Computed values

We ran SOGGA on SrCuF4 (space group I41/a) and found that its net magnetic moment is 0.2 μB/atom.